Calculated properties

Crystal & Space group & Case & Functional & Remark & Result \\
\hline
ScAuGe & P63mc & -3% biaxial strain in the (0001) plane & r²SCAN & doubtful & electronic density of states near the Fermi level (within about 0.2 eV) 0.156 states/eV per atom \\
CNb₂Sn MAX phase & P6₃/mmc & - & r²SCAN & - & electronic density of states near the Fermi level (within about 0.2 eV) 0.401 states/eV per atom \\
D022 hafnium trialuminide & - & - & LDA & - & electronic density of states near the Fermi level (within about 0.2 eV) 0.308 states/eV per atom; average band velocity magnitude at E_F 6.548 10⁵ m/s \\
nickeline (nickel arsenide) & P6₃/mmc & (0001)-plane biaxial strain: -2% & PBEsol & - & electronic density of states near the Fermi level (within about 0.2 eV) 0.514 states/eV per atom; free-carrier plasma energy averaged over all directions 6.717 eV; intraband plasma frequency ω_p (E ∥ ab) 6.643 eV; Drude plasma energy ħω_p along the c axis 6.862 eV; bulk resistivity × MFP, directional mean 8.116 10⁻¹⁶ Ω m²; in-plane ρ_0 × λ (⊥ c) 8.301 10⁻¹⁶ Ω m² \\